Computed values

Q: What does r2SCAN+rVV10 give for potassium lithium plutonium bromide (KLiPuBr$_{5}$) [C2/c, #15]?
A: The total magnetic moment per atom is 0.6 Bohr magnetons per atom.

Task: estimate the r2SCAN result for intermetallic Np$_{2}$MnIr$_{3}$ [R$\bar{3}$m, #166].
Answer: volume-specific absorption cross-section σ$_{abs}$/V of a small sphere in H₂O (400–700 nm) 12 μm²/μm³ and volume-specific absorption cross-section σ$_{abs}$/V of a small sphere in H₂O (700–1350 nm) 3.4 μm²/μm³

Task: estimate the r2SCAN+U result for ordered PuI$_{0.5}$Cl$_{1.5}$ [C2/m, #12].
Answer: magnetic polarization J 0.60 T

Q: What does r2SCAN+rVV10 give for potassium silver tantalum sulfide (K$_{2}$AgTaS$_{4}$) [Fddd, #70]?
A: The electron effective mass m$_{e}$* along the a direction is 1.6 m_0, the electron effective mass along c is 2.0 m_0 and the electron effective mass m$_{e}$* along the b direction is 3.4 m_0.